Calculated properties

r²SCAN run on MgCd2Zn5O8 [P3m1, #156] finished: harmonic average of the effective mass of holes over crystal directions = 0.765 mₑ
GGA-PBEsol run on LaAgCdAs2 [P3m1, #156] finished: harmonic average of the effective mass of holes over crystal directions = 0.144 mₑ, G_Hill = 28.23 GPa, Young's modulus (Voigt–Reuss–Hill average) = 75.11 GPa, elastic modulus C11 = 134.9 GPa, elastic modulus C12 = 47.29 GPa
GGA-PBEsol run on AgScS2 [I-42d, #122] finished: harmonic average of the effective mass of holes over crystal directions = 1.110 mₑ, G_Hill = 8.69 GPa, Young's modulus (Voigt–Reuss–Hill average) = 24.95 GPa, elastic modulus C11 = 69.54 GPa, elastic modulus C12 = 57.57 GPa, elastic modulus C13 = 62.87 GPa
MS0 run on Bi3Sb3WO12 [R3] finished: harmonic average of the effective mass of holes over crystal directions = 1.158 mₑ, ΔE_mix vs. R-3 Bi6WO12 and R-3 Sb6WO12 = 10.52 meV atom⁻¹
r2SCAN+rVV10+SOC run on ZrSn2S2Se4 [C2/m, #12] (remark: doubtful) finished: harmonic average of the effective mass of holes over crystal directions = 0.357 mₑ
rMGGAC run on Sr2CaSbCl3 [P4/mmm, #123] (remark: doubtful: the run may have ended in a false, metastable or unconverged electronic or spin state) finished: harmonic average of the effective mass of holes over crystal directions = 0.432 mₑ
MS-PBEl run on ZnCd3SeTe3 [Pmm2, #25] finished: harmonic average of the effective mass of holes over crystal directions = 0.181 mₑ
r²SCAN run on AlIn3S2Se4 [P1, #1] finished: harmonic average of the effective mass of holes over crystal directions = 0.699 mₑ, Γ-point frequency of the computational cell's topmost phonon branch = 478.7 cm-1, ΔE_mix vs. Cc Al2SSe2 and Cc In2SSe2 = 2.243 meV atom⁻¹